We ran r²SCAN+rVV10 on the hexagonal Sn5NiY3 (10-10) surface (P-62m, No. 189) (13.3 Å thick layer) and found that its surface energy per unit area is 0.70 J m-2.